DFT results

* Ti5Te4 (I4/m), -3% uniaxial strain along [110]: DFT (r2SCAN) (remark: doubtful: the average over energy may be far from the value at the Fermi level itself, and can even change the other way) density of states within about 0.2 eV of the Fermi level 0.721 states/eV per atom